| compound | case | theory | remark | result |
|---|---|---|---|---|
| hydroxylated ZrO2(-111) in the monoclinic phase, with 4.5 bridging OH/nm² | H2O adsorbed on a full inhibitor layer of bis(dimethylamino)dimethylsilane (bound by SiMe2(NMe2)2 + H* → SiC4H12N* + C2H7N; 2.3 per nm²), 1.33 nm² supercell, gas pressure 10 Pa | transition-state theory on r²SCAN+rVV10 | this method missed its lab check on layers' densities and losses | common logarithm of the fraction of sites occupied by the intact molecule at equilibrium at 250 °C, disregarding reactions -2.7 |
| methyl-functionalized amorphous SiO2 (model of SiOCH) with 2.8 Si-CH3/nm² and 1.4 OH/nm² | trichloro(propyl)silane adsorbed, 1.45 nm² supercell, gas pressure 10 Pa | transition-state theory on rev-vdW-DF2//r²SCAN+rVV10 | not checked against measurements; one patch of a glass that a learned potential made; the slab may have a lower form | common logarithm of the fraction of sites occupied by the intact molecule at equilibrium at 250 °C, disregarding reactions -8.2 |
| amorphous Al2O3 with 7.2 OH per nm² | MoO2Cl2 adsorbed on a full inhibitor layer of 1,2,4-triazole (bound by triazole + OH* → C2H2N3* + H2O; 2.7 per nm²), less one molecule per cell,, 1.11 nm² cell, gas at 10 Pa | transition-state theory on HSE06-D3(BJ)//r²SCAN+rVV10 | not checked against measurements; one patch of a glass that a learned potential made; the slab has a lower form; with estimated vibrations | common logarithm of the fraction of sites occupied by the intact molecule at equilibrium at 400 °C, disregarding reactions -1.3 |
| clean Mo(110) | Mo(CO)6 adsorbed on a full inhibitor layer of butanoic acid (bound by nPrCOOH → C4H7O* + O* + ½ H2; 3.9 per nm²), less one molecule per cell,, 1.54 nm² supercell, gas pressure 10 Pa | transition-state theory on rev-vdW-DF2//r²SCAN+rVV10 | not checked against measurements; it binds more strongly between the inhibitors; rates may be too high at low temperature; with estimated vibrations | common logarithm of the fraction of sites occupied by the intact molecule at equilibrium at 250 °C, disregarding reactions -10.2 |
| Cu2O(100) with 5.6 bridging OH per nm² (a model of copper's native oxide) | bis(tert-butylimido)bis(dimethylamido)molybdenum adsorbed, 1.43 nm² cell, gas at 10 Pa | transition-state theory on optB88-vdW//r²SCAN+rVV10 | not checked against measurements | common logarithm of the fraction of sites occupied by the intact molecule at equilibrium at 250 °C, disregarding reactions -4.3 |
| clean Cu(111) | methoxo(methyl)bis(methylcyclopentadienyl)hafnium adsorbed on a full inhibitor layer of acetylacetone (enol) (bound by Hacac → C5H7O2* + ½ H2; 2.7 per nm²), less one molecule per cell,, 1.48 nm² supercell, gas pressure 10 Pa | transition-state theory on optB88-vdW//r²SCAN+rVV10 | not checked against measurements; with estimated vibrations | common logarithm of the fraction of sites occupied by the intact molecule at equilibrium at 250 °C, disregarding reactions -2.9 |
| amorphous Si3N4 with 4.3 NH2 and 4.3 NH per nm² | imidazole adsorbed, 1.16 nm² cell, gas at 10 Pa | transition-state theory on ωB97M-V//r²SCAN+rVV10 | not checked against measurements; one patch of a glass that a learned potential made; the slab has a lower form | common logarithm of the fraction of sites occupied by the intact molecule at equilibrium at 250 °C, disregarding reactions -4.6 |
| bare W(110) | (cyclopentadienyl)trimethoxohafnium adsorbed on a full inhibitor layer of bis(dimethylamino)dimethylsilane (bound by SiMe2(NMe2)2 → SiC4H12N* + C2H6N*; 1.3 per nm²), 1.48 nm² cell, gas at 10 Pa | transition-state theory on optB88-vdW//r²SCAN+rVV10 | not checked against measurements; with estimated vibrations | common logarithm of the fraction of sites occupied by the intact molecule at equilibrium at 250 °C, disregarding reactions -7.8 |